Computed values

Ba3Yb2MoO9 (P-3m1, trigonal) | HSE06 hybrid DFT | theoretical least direct gap 3.06 eV
NbMnCoGa (I-4m2, tetragonal) | HSE06 hybrid DFT | theoretical band gap 0.00 eV
MnIrPd6 (Fm-3m, cubic) | r2SCAN meta-GGA | states at the Fermi level per eV per atom of its element (Mn 3d) 0.10 | states at the Fermi level per eV per atom of its element (Ir 5d) 1.99 | states at the Fermi level per eV per atom of its element (Pd 4d) 0.99
Pb5Zr3Ti2O15 (R3m, rhombohedral) | r2SCAN meta-GGA | electron density of states mass 14 m_e | effective density of conduction states at 300 K 1.2e+21 per cm³ | distance to the next conduction band 0.00 eV | hole mass 0.85 m_e | hole density of states mass 2.2 m_e | effective density of valence states at 300 K 8.4e+19 per cm³
LaMoO4Cl (P21/c, monoclinic) | r2SCAN with spin–orbit coupling | r2SCAN gap with the coupling 3.23 eV
Ba7Au4O (C2/m, monoclinic) | r2SCAN meta-GGA (remark: metallic, and in good metals electrons carry most of the heat) | bulk over shear modulus 2.86 | longitudinal sound speed 2.31 km/s | transverse sound speed 1.13 km/s | mean sound speed 1.27 km/s | Debye temperature 114 K | minimum lattice thermal conductivity 0.23 W/(m K)
Pt2HfSi (Cmcm, orthorhombic) | r2SCAN meta-GGA | resistivity times mean free path along worst axis 34.8 ×10⁻¹⁶ Ω m²
RbK2Te3 (Cmcm, orthorhombic) | r2SCAN+rVV10 | permittivity at 633 nm (ε1) 0.56 | permittivity at 633 nm (ε2) 0.28